According to r2SCAN+U, MgGe$_4$V$_2$O$_{12}$ (P1) has a C$_{24}$ of 17.3 GPa, a C$_{25}$ of -12.8 GPa, a C$_{26}$ of 21.0 GPa, a C$_{34}$ of 9.1 GPa, a C$_{35}$ of 24.7 GPa and a C$_{36}$ of -18.3 GPa. According to r2SCAN+rVV10, C16H2Br2F10N4 (P-1) has a C 2p electron count per atom (filled states) of 2.2, an occupied C 2p band centre relative to the VBM of -5.76 eV, a H 1s electron count per atom (filled states) of 0.7, an occupied H 1s band centre relative to the VBM of -5.75 eV, a N 2p electron count per atom (filled states) of 3.5 and an occupied N 2p band centre relative to the VBM of -3.48 eV. At the r²SCAN level, LaIrIn (Pnma) shows an enthalpy of formation of -0.78 eV atom⁻¹. According to r2SCAN+U, Na$_2$MnO$_2$ (C2/c) has an effective mass of electrons at an angle of 23° to the normal of the ab plane of 0.42 m₀ and an effective electron mass m*$_e$ (⊥ to that direction) of 0.40 m₀.